First-principles data

When a neutral Si vacancy in Nb₅SiAs₂ (C2/c, monoclinic) (supercell of 32 atoms) is calculated with MGGAC, the D(E) averaged from about 0.4 eV below to about 0.4 eV above EF is 0.507 states/eV per atom.
We ran optPBE-vdW on the (100) face of Mo-Co compound MoCo₃ (Pmmn, orthorhombic) (d_slab = 6.0 Å) and found that its electron work function is 5.10 eV.
When a (001)-oriented film of scandium aluminum nitride (ScAlN₂) (slab thickness ca. 8 Å, Miller indices {100} in the underlying cubic lattice, Y substitution at the outermost Sc positions) is calculated with PBEsol, the electron work function is 2.08 eV.
When TaAsO₅ (P4/n, tetragonal) is calculated with PBEsol, the theoretical Eg^dir is 3.796 eV.
When the (010) Mg₃SeTe₂ surface (Cc, monoclinic) (d_slab = 6.7 Å) is calculated with PET-MAD-S 1.6 (machine-learned potential), the surface energy σ is 0.47 J m⁻².
We ran r²SCAN+D3(BJ) on a 2D form of GeP (R3m, rhombohedral) (4-layer slab) and found that its mean nearest-neighbor separation is 2.334 Å, its vertical distance between the top and bottom atoms is 27.68 Å and its average interlayer spacing is 7.708 Å.
When hafnium indium nitride (Hf₂InN) (R3̄m, rhombohedral) is calculated with HSE06, the D(E) averaged from about 0.4 eV below to about 0.4 eV above EF is 0.309 states/eV per atom.
When a neutral Se vacancy in TlCuMnSe2 (I-4m2) (25-atom cell, from the pure elements) is calculated with PBEsol (remark: not the ground state), the E_form is 2.73 eV.